According to HSE06, Ni$_{4}$SnSb (P4mm) has a minimum optical phonon frequency ω$_{min}$ at the Γ point (imaginary modes negative) of 74.60 1/cm.